Calculated properties

Calculations on Al on Si's site next to interstitial O in 4H-SiC (P63mc) (4H polytype, charge +1, on the Si site with 4 C at 1.88 to 1.89 Å and the C site with 4 Si at 1.88 to 1.90 Å) with DFT-r2SCAN (remark: such values missed their lab check) yield an initial-state C 1s binding-energy shift from the perfect crystal (one atom 1.8 Å from the defect's centre) of 3.83 eV, an initial-state C 1s binding-energy shift from the perfect crystal (mean over 2 atoms 2.2 Å from the defect's centre) of -0.23 eV, an initial-state Si 2p binding-energy shift from the perfect crystal (one atom 2.5 Å from the defect's centre) of 1.10 eV, an initial-state C 1s binding-energy shift from the perfect crystal (one atom 2.6 Å from the defect's centre) of 0.41 eV, an initial-state C 1s binding-energy shift from the perfect crystal (one atom 2.7 Å from the defect's centre) of 0.27 eV and an initial-state Si 2p binding-energy shift from the perfect crystal (one atom 2.9 Å from the defect's centre) of 0.22 eV.

With DFT-r2SCAN, we obtain for a pair made of substitutional S and substitutional Al (SC–AlC) in cubic diamond (C) (in the q = +1 charge state) (remark: such values missed their lab check; one k-point can split like atoms by about 0.3 eV) an initial-state C 1s binding-energy shift from the perfect crystal (mean over 3 atoms 2.0 Å from the defect's centre) of -1.25 eV, an initial-state C 1s binding-energy shift from the perfect crystal (mean over 3 atoms 2.3 Å from the defect's centre) of 1.70 eV, an initial-state C 1s binding-energy shift from the perfect crystal (mean over 3 atoms 2.8 Å from the defect's centre) of 1.06 eV, an initial-state C 1s binding-energy shift from the perfect crystal (mean over 3 atoms 3.0 Å from the defect's centre) of 1.02 eV, an initial-state C 1s binding-energy shift from the perfect crystal (mean over 3 atoms 3.4 Å from the defect's centre) of 0.97 eV and an initial-state C 1s binding-energy shift from the perfect crystal (one atom 3.5 Å from the defect's centre) of 1.06 eV.